DFT results

Calculations on rhombohedral KTlB$_2$Cl$_8$ [R$\bar{3}$, #148] with r2SCAN+rVV10 yield a computed lowest direct energy gap with spin–orbit effects of 5.21 eV.

Calculations on triclinic Na$_2$SnGe$_2$O$_6$(OH)$_2$ [P$\bar{1}$, #2] with r²SCAN yield a computed lowest direct energy gap with spin–orbit effects of 3.68 eV.